Simulation summary

Calculations on a neutral K vacancy (9-fold site) in K7NbAs4 (Pmn21) (24-atom cell, from the pure elements) with HSE06 (remark: doubtful: it includes the strain energy of another functional's geometry) yield a formation enthalpy of 1.0 eV. With HSE06, we obtain for a neutral Ta-on-Li antisite in Li3BaTa4O12 (Im-3) (40-atom cell, from the pure elements) (remark: doubtful: it includes the strain energy of another functional's geometry) a formation enthalpy of 5.4 eV. With r2SCAN+SOC, we obtain for neutral V_Pt (next to 8 Al and 2 Ir) in intermetallic IrPt₂CuAl₈ (C222, no. 21) (36-atom supercell, referenced to the pure elements) (remark: doubtful: it includes the strain energy of another functional's geometry) a formation enthalpy of 2.0 eV. With r2SCAN+D3(BJ), we obtain for a neutral Ga-on-In antisite (site 1 of 4) in In4Ga4Se5Te3 (Pm) (32-atom cell, from the pure elements) a formation enthalpy of 0.0 eV. With PET-OMat-S (machine-learned potential), we obtain for neutral Ga_Al (4-fold site) in intermetallic Sr₂Au₄GaAl₃ (P4̄m2, no. 115) (30-atom supercell, referenced to the pure elements) a formation enthalpy of 0.1 eV. With MACE-MPA-0 (machine-learned potential), we obtain for neutral S_As in a sheet of MnAsS₄ (36-atom supercell, referenced to the pure elements) a formation enthalpy of 1.4 eV. With PBEsol, we obtain for a neutral Si vacancy in Ge11Si (Pm) (48-atom cell, Si-rich) (remark: doubtful) a formation enthalpy of 2.3 eV. Calculations on neutral Kᵢ in KGeF₂Cl (P2₁/m, no. 11) (40-atom supercell, referenced to the pure elements) with LDA (remark: doubtful: it includes the strain energy of another functional's geometry) yield a formation enthalpy of -0.6 eV. Calculations on neutral V_Pd (11-fold site) in intermetallic Pd₅AuIn₃ (P6₃/mcm, no. 193) (36-atom supercell, referenced to the pure elements) with MS-PBEl (remark: doubtful: it includes the strain energy of another functional's geometry) yield a formation enthalpy of 0.5 eV. Calculations on neutral Liᵢ in lead cadmium zinc selenide PbCdZn₆Se₈ (P4̄2m, no. 111) (32-atom supercell, referenced to the pure elements) with r2SCAN yield a formation enthalpy of 0.1 eV. Calculations on neutral V_Zr in zirconium titanium nitride ZrTiN (C2/m, no. 12) (36-atom supercell, referenced to the pure elements) with r2SCAN+SOC (remark: doubtful: it includes the strain energy of another functional's geometry) yield a formation enthalpy of 3.7 eV. Calculations on neutral V_Co in intermetallic Fe₃Co (I4/mmm, no. 139) (Fe-rich limit, 32-atom supercell) with SevenNet-0 (machine-learned potential) yield a formation enthalpy of 1.4 eV.